Compound	System	Theory	Remark	Conduction band minimum below the vacuum level [eV]
Zn3CoBr8	isolated sheet	r2SCAN	-	5.27
TiSSe	isolated sheet, constrained to the SnSSe lattice	HSE06	doubtful	5.02
Sn3S2Se4	sheet	PBEsol	doubtful	5.14
SnSSe	isolated sheet	SCAN	doubtful	5.08
InGaS2	sheet, on the lattice of InGaSe2	PBEsol+D3	doubtful	4.84
PtS2	isolated sheet	HSE06	-	4.34
Ge3SnO4	sheet	SCAN	doubtful	2.59
ordered WS0.5Se1.5	isolated sheet, in-plane uniaxial ε = +1%, ⊥ shortest lattice translation	PW91	doubtful	3.65
SnGeBi4Te8	isolated sheet, in-plane uniaxial ε = +0.75%, ⊥ shortest lattice translation	PBE	-	4.38
CoClBr	isolated sheet	r2SCAN	doubtful	5.09
GeBrI	isolated sheet, ε_biax = +0.5% in plane	HSE06@PBE	doubtful	3.71
SiP	isolated sheet, ε_biax = +1% in plane	PBEsol	-	4.05
SnSe	sheet, +0.75% biaxial strain in its plane	HSE06@PBE	-	3.35
SnZrTiS6	isolated sheet	HSE03	-	5.78
Sb2Se2Te	isolated sheet, ε_biax = -0.8% in plane	PBEsol	doubtful	4.58
ordered GeS0.5Se1.5	isolated sheet, constrained to the Sn2SSe3 lattice	PBEsol	-	6.08
GeBi2Te4	isolated sheet	WC	-	4.14
GeS	sheet, -2.4% biaxial strain in its plane	r2SCAN	-	3.46
MoSeTe	isolated sheet	AM05	doubtful	4.75
ordered ZrSe1.5S1.5	isolated sheet, ε_biax = +1% in plane	LDA	doubtful	4.95
Ge2PBr	isolated sheet, -2.4% uniaxial strain along the shortest lattice vector	PBE	-	4.37
TlI	isolated sheet	LAK	-	2.17
ZrS2	sheet, +1.5% uniaxial strain along a shortest lattice vector	r2SCAN	-	5.21
BiTeCl	isolated sheet, +1.6% uniaxial strain along the shortest lattice vector	PBE+D3	doubtful	4.23